DFT results

DFT (r2SCAN) run on Zr diffusion along the coincidence interface of Ru(0001) with Ti-terminated TiN(111), matched at 16:13 surface cells, rotated by 13.9°, TiN strained by 0.3% and 0.3% (remark: this method missed its lab check; an idealized interface) finished: migration barrier of the pair of substitutional Zr and a vacancy on Ru sites (along [2-1-10]) = 2.64 eV, migration barrier of the pair of substitutional Zr and a vacancy on Ru sites (along [01-10]) = 2.64 eV